Computed values

We ran r2SCAN meta-GGA on YSr2 (space group R-3m, #166) and found that its average volume per atom is 46 Å3/atom.

When delafossite CoPdO2 (space group R-3m, #166) (+1.2% (0001) biaxial strain) is calculated with r2SCAN meta-GGA, the average volume per atom is 10 Å3/atom.

We ran optB88-vdW on AuRbKBr3F (space group Pm, #6) and found that its average volume per atom is 29 Å3/atom.

We ran mBEEF on Au2WTi5 (space group P-4m2, #115) and found that its average volume per atom is 16 Å3/atom.

When AlInS3 (space group R3m, #160) (+1.5% (0001) biaxial strain) is calculated with vdW-DF2, the average volume per atom is 25 Å3/atom.

When Au3Rh2 (space group I4/mmm, #139) is calculated with HSE06 hybrid DFT (remark: doubtful), the average volume per atom is 16 Å3/atom.

We ran HSE06 hybrid DFT on AlIn3PAs3 (space group R3m, #160) (uniaxial [1-100] strain of -3%) and found that its average volume per atom is 26 Å3/atom.

When AgSrBr6 (space group P-1, #2) is calculated with HSE06 hybrid DFT, the average volume per atom is 38 Å3/atom.

When Al2GaScN4 (space group P3m1, #156) (uniaxial [0001] strain of -1%) is calculated with r2SCAN meta-GGA, the average volume per atom is 12 Å3/atom.

When InNi4Zr (space group F-43m, #216) is calculated with MACE-MPA-0 (machine-learned potential), the average volume per atom is 14 Å3/atom.

When GeSnS2Se2 (space group Cm, #8) is calculated with HSE06+D3(BJ), the average volume per atom is 22 Å3/atom.

We ran SevenNet-l3i5 (machine-learned potential) on CaPt3B (space group P4mm) and found that its average volume per atom is 16 Å3/atom.

When Al2In3P2Sb3 (space group R3m, #160) is calculated with HSE06 hybrid DFT, the average volume per atom is 29 Å3/atom.

When Ba3MgO (space group Pm-3m) (+2% biaxial strain in the (001) plane) is calculated with optB88-vdW, the average volume per atom is 35 Å3/atom.

When Ba2AgCuAl6 (space group R-3m) is calculated with DFT (PBEsol), the average volume per atom is 23 Å3/atom.

When SnGe2 (space group P-3m1, #164) is calculated with GFN1-xTB (tight binding), the average volume per atom is 27 Å3/atom.